{"compound": "Si₃H₈* → SiH₃SiHSiH₃* + H* on Si-terminated IrSi(011) (b < a < c) with 5.1 F nm⁻² preadsorbed", "system": "1.57 nm² cell", "method": "r2SCAN+rVV10//rev-vdW-DF2", "remark": "the same calculation in rev-vdW-DF2 missed its lab check on clean surfaces' barriers; an adsorbed state may be short-lived; it may split as it lands; the saddle is mainly another motion than the bond's breaking", "intrinsic activation energy of the surface step, from the adsorbed reactant [eV]": 0.01}
{"compound": "amorphous In-Ga-Zn oxide (In:Ga:Zn = 4:1:1)", "system": "O atom (bonded to 2 In and 1 Ga at 1.84 to 2.10 Å), defect-free, quenched sample 5", "method": "r2SCAN", "remark": "such values missed their lab check; a learned potential made the glass", "¹⁷O C_Q [MHz]": 6.09, "quadrupolar asymmetry parameter η_Q": 0.43}
{"compound": "a Si vacancy near the interface of HfO2/SiO2 on Si0.75Ge0.25(001) strained to Si", "system": "1.6 Å into the Si0.75Ge0.25 from interface 4, the lower (001) face of Si0.75Ge0.25 against SiO2, at a site bonded to 4 Si", "method": "HSE06", "remark": "one site in one model; includes a wider rearrangement of the stack; not converged with the cell's size; this method missed its lab check", "trap energy E_T − E_v in Si₀.₇₅Ge₀.₂₅ band-edge reference, vertical transition 0 → -1 [eV]": 0.65, "E_relax after vertical transition (0 → -1) [eV]": 0.19, "trap energy E_T − E_v in Si₀.₇₅Ge₀.₂₅ band-edge reference, vertical transition -1 → 0 [eV]": 0.28, "E_relax after vertical transition (-1 → 0) [eV]": 0.18, "ΔQ (0/-1) [amu^½ Å]": 2.7}
{"compound": "Mg-Si co-doped h-BN-like GaN (8.33% Mg, 8.33% Si of cation sites), constrained to be planar", "system": "clamped to the wurtzite phase's (0001) plane at -2% biaxial strain, one quasi-random Ga40Mg4Si4N48 cell", "method": "r2SCAN", "remark": "not checked against measurements", "a-axis lattice constant [angstrom]": 3.113, "cell parameter c [angstrom]": 5.413}
{"compound": "reaction 5 Ti(N(CH₃)₂)4(g) + 4 SiCl₄(g) -> Ti₅Si₄(s) + 20 CH₃NCH₂(g) + 2 H₂(g) + 16 HCl(g), per formula unit of Ti₅Si₄", "method": "CCSD(T) with measured sublimation enthalpies and rev-vdW-DF2's formation energy of the solid", "heat of reaction at 298 K (ΔH) [eV]": 34.06}
{"compound": "free-standing (001) slab of monoclinic (P21/c) ZrO₂ with 6 cation layers", "system": "2×1 cell, bare, doped with 1 Ce for Zr per 54 Å² cell, dopants in the middle layers", "method": "r2SCAN on r2SCAN+rVV10 geometries", "remark": "not checked against measurements", "dopant solution energy per Ce atom, fluorite CeO₂ consumed and monoclinic ZrO₂ released [eV per Ce]": 0.539, "absolute change in vacuum-level offset upon doping [eV]": 0.08}
{"compound": "Au-doped Σ3 (112)[11̄0] symmetric tilt grain boundary of fcc Cu", "system": "substituting for Cu 3.2 Å from the boundary plane, one solute atom per 0.63 nm²", "method": "r2SCAN", "remark": "this method missed its lab check", "impurity segregation energy with respect to the substitutional position in bulk Cu (negative = attractive) [eV]": -0.20}
{"compound": "(2×1)-reconstructed Si(100) surface with each dimer capped by one OH and one H and all OH on the same side of the row", "system": "band of the bend of OH bonded to Si (the higher in wavenumber of 2 such; one mode per cell) at the reacting site before the step O-H* + O-MoO2Cl* → (O)2MoO2* + HCl (earlier: MoO2Cl2 binds at O-H and loses Cl as HCl), 1.2 nm² cell", "method": "PBEsol", "remark": "another conformer than in r2SCAN+rVV10", "harmonic wavenumber [cm^-1]": 1009}
{"compound": "otherwise clean Si(001)-2×1, with its top layer of Ge", "system": "reaction AsH* → As* + H* (decomposition of an adsorbed fragment; the group's H moves to a surface Ge atom that is bonded to its site) bridging neighbouring atoms of two dimers in one row (Ge and Ge), 2.36 nm² cell", "method": "r2SCAN+rVV10", "length of the newly formed H–Ge bond in the product [angstrom]": 1.54}
{"compound": "amorphous multicomponent oxide with In, Ga and Zn cations in a mole ratio of 2:1:1", "system": "In atom (bonded to 6 O; 3.84 Å from the defect) at an O vacancy with one H 2.6 Å away (charge -1; as H on metal; the missing O was bonded to 3 In; the metals nearest to the vacant site are In at 1.7 Å, In at 1.8 Å, In at 2.3 Å, In at 3.1 Å and Ga at 3.4 Å)", "method": "LAK on r2SCAN geometries", "remark": "such values missed their lab check, which had only other elements; a learned potential made the glass; it may ionize in a larger cell; metals trap two of the electrons, and in HSE06 such forms are almost never as stable as charge +1", "C_Q(¹¹⁵In) [MHz]": 118}
{"compound": "amorphous In-Ga oxide (In:Ga = 1:2)", "system": "O atom (of a hydroxyl; neighbours Ga at 2.00 Å (which has 5 O), In at 2.19 Å (5 O), In at 2.40 Å (6 O); H at 0.986 Å; 0.99 Å from the defect) at interstitial H (charge +1; as a hydroxyl; nearest metals Ga at 2.5 Å, In at 2.6 Å, Ga at 2.6 Å, In at 2.7 Å and In at 2.9 Å), 1 eV broadening, energy scale calibrated to ZnO's measured peak", "method": "r2SCAN with half a core hole", "remark": "not checked against measurements; a learned potential made the glass", "cross section at the 1st of 2 maxima in the O K-edge NEXAFS spectrum [Mb]": 0.63, "O K-edge XAS intensity at the top of peak 2 of 2 (as a cross section) [Mb]": 1.31}
{"compound": "one niobium atom incorporated on the cobalt sublattice of CoSi₂ at 1.9 Å below the Co/Si-terminated (110) face", "system": "Nb relaxes off the site", "method": "r2SCAN+rVV10 on rescaled rev-vdW-DF2 geometries", "remark": "the same calculation in rev-vdW-DF2 missed its lab check on pure metals", "substitution energy of Nb for Co relative to solid Nb and ferromagnetic bulk Co [eV]": 1.33}
{"compound": "SiH₄(ad) → SiH₃(ad) + H(ad) on RuSi(110) (CsCl prototype, Ru/Si-terminated) with CO precoverage 6.2 nm⁻²", "system": "0.97 nm² cell", "method": "r2SCAN+rVV10//rev-vdW-DF2", "remark": "the same calculation in rev-vdW-DF2 missed its lab check on clean surfaces' barriers", "activation energy of the reverse reaction from the separately adsorbed products [eV]": 1.06, "transition-state energy relative to the gas-phase reactant [eV]": -0.48, "transition-state destabilization relative to the clean surface, both energies referenced to the gas (positive = less stable) [eV]": 0.86}
{"compound": "amorphous In-Zn oxide (In:Zn = 1:2)", "system": "Zn atom (bonded to 5 O at 1.94 to 2.45 Å), defect-free, quenched sample 3", "method": "r2SCAN", "remark": "such values missed their lab check; a learned potential made the glass", "⁶⁷Zn quadrupole coupling constant (C_Q) [MHz]": -12.1, "quadrupolar asymmetry parameter η_Q": 0.40}
{"compound": "Au(100) + 11.9 Cl/nm² (adsorbed on the bare surface)", "system": "removal of one surface atom as AuCl2(g), 1.34 nm² cell", "method": "rev-vdW-DF2//r2SCAN+rVV10", "remark": "not checked against measurements; a rebuilt layer, which a real surface needn't reach; an upper bound", "energy cost of removal at the easiest site found, with any ligands abstracted from the surface [eV]": 1.97}
{"compound": "Ga₂O₃ (amorphous)", "system": "O atom (bonded to 3 Ga at 1.86 to 1.92 Å), defect-free, quenched sample 5", "method": "r2SCAN", "remark": "such values missed their lab check; a learned potential made the glass", "¹⁷O C_Q [MHz]": 5.58, "quadrupolar asymmetry parameter η_Q": 0.33}
{"compound": "tantalum at the coincidence-lattice interface of rhodium (111) with the (0001) face of β-phase Si₃N₄", "system": "one solute atom per 1.56 nm², matched at 25:3 surface cells, rotated by 30°, Si3N4 strained by 2% and 2%", "method": "r2SCAN", "remark": "not checked against measurements; an idealized interface, with no sites tried inside the Si3N4", "E_seg,min (from a bulk Rh substitutional site, negative if bound) [eV]": -0.55}
{"compound": "RhAl", "space_group": "Pm3̄m", "system": "gallium at the aluminum position (Ga_{Al}), rich limits set by the pure elements or spontaneous vacancies, ignoring other compounds", "method": "r2SCAN", "remark": "not checked against measurements", "defect formation energy of dissolved Ga, Rh-rich chemical potentials, bulk Ga reference [eV]": -1.25, "defect formation energy of dissolved Ga, Al-rich chemical potentials, bulk Ga reference [eV]": 0.53}
{"compound": "CH3C adsorbed on Ir(100)", "method": "rev-vdW-DF2", "q_ads (Bader) [e]": -0.32, "work function shift on adsorption at 1 adsorbate per 1.19 nm² [eV]": -0.37, "highest harmonic wavenumber of the adsorbate [cm^-1]": 2989}
{"compound": "amorphous InGaZnO₄ surface with 6.9 OH groups per nm²", "system": "band of the bend of OH bonded to Ga and In (the highest in wavenumber of 4 such; one mode per cell) at the reacting site before the step O-H* + MoO2Cl2 → O-MoO2Cl* + HCl, 1.2 nm² cell", "method": "PBEsol", "remark": "not checked against measurements; one small patch, and a learned potential made the glass; rough, from few k-points", "in-plane IR intensity per cell (x + y) [km/mol]": 130}
{"compound": "OH-terminated α-cristobalite SiO₂(101) with 4.9 single Si-OH groups per nm²", "system": "band of the O-H stretch of weakly hydrogen-bonded OH bonded to Si (the highest in wavenumber of 3 such; one mode per cell) at the reacting site after the step O-H* + HfCp2Cl2 → O-Hf(C5H5)2Cl* + HCl, 1.6 nm² cell", "method": "rev-vdW-DF2", "remark": "not checked against measurements; the product may have lower forms", "IR intensity per cell with the field normal to the surface [km/mol]": 65}
{"compound": "amorphous multicomponent oxide with In, Ga and Zn cations in a mole ratio of 1:3:6", "system": "Ga atom (with a share of the trapped electrons; neighbours O at 1.85, 1.88 and 1.90 Å; nearest metal Zn at 2.38 Å; 2.46 Å from the defect) at an O vacancy holding one H (charge -1; as H on metal; the missing O was bonded to 2 Ga and 1 Zn; nearest metals Ga at 1.7 Å, Zn at 1.9 Å, Ga at 2.5 Å, Zn at 3.2 Å and Ga at 3.3 Å)", "method": "HSE06 ΔSCF on r2SCAN geometries", "remark": "not checked against measurements; a learned potential made the glass; it may ionize in a larger cell; metals trap two of the electrons, and in HSE06 such forms are almost never as stable as charge +1; without the cell's charged background, about 0.2 eV higher per unit of positive charge", "XPS chemical shift ΔE_b of the Ga 2p level relative to its mean in the defect-free film [eV]": -1.11}
{"compound": "interstitial C at the metastable form of the coincidence interface of Si-terminated NiSi2(111) with N-terminated TiN(111)", "system": "one solute atom per 0.88 nm², matched at 7:12 surface cells, rotated by 10.9°, TiN strained by -2.8% and -2.8%", "method": "r2SCAN", "remark": "not checked against measurements; an idealized interface, with no sites tried inside the TiN; the clean interface may be only metastable; the fracture surfaces are metastable; the conductor would break within itself first", "energy to move a solute from an interstitial site in bulk NiSi₂ to the NiSi₂ fracture surface (negative if bound) [eV]": -2.34}
{"compound": "non-crystalline In-Zn oxide of metal composition In:Zn = 5:1", "system": "In atom (bonded to 6 O; to 5 O without the defect; 2.68 Å from the defect) at interstitial H (charge -1; as a hydroxyl; nearest metals In at 2.4 Å, Zn at 2.5 Å, In at 2.7 Å, In at 2.9 Å and In at 2.9 Å)", "method": "HSE06 on r2SCAN geometries", "remark": "such values missed their lab check, which had only other elements; a learned potential made the glass; it may ionize in a larger cell; metals trap two of the electrons, and in HSE06 such forms are almost never as stable as charge +1; the sign means little, as η is near 1", "C_Q(¹¹⁵In) [MHz]": 187}